Rh(111) under a methylated silica monolayer that faces it with 4 hydroxyl groups per Si8O12 cell, as a model for low-κ dielectrics
functional: r²SCAN+rVV10
remark: an idealized interface
min. Rh–H distance, d$_{min}$: 2.35 Å
min. Rh–O distance, d$_{min}$: 2.27 Å
min. Rh–Si distance, d$_{min}$: 3.69 Å
work function including the monolayer's own dipole: 3.47 eV
Bader charge of the monolayer per cell: -0.13 e